{"compound": "(101) surface of α-cristobalite SiO₂ with 4.9 Q³ silanols/nm²", "system": "band of the Mo-O stretch of O bonded to Mo and Si (mixed with the Si-O stretch of O bonded to Mo and Si; one mode per cell) at the reacting site before the step O-MoCl4* + H2S → O-MoCl3(SH)* + HCl (earlier: MoCl5 binds at O-H and loses Cl as HCl), 1.6 nm² cell", "method": "r²SCAN+rVV10", "average bond length for the stretching mode [Å]": 1.791, "longitudinal Cartesian force constant between the bonded atoms [eV/Å²]": 28.7, "relative weight of the specified vibration in the band [%]": 52}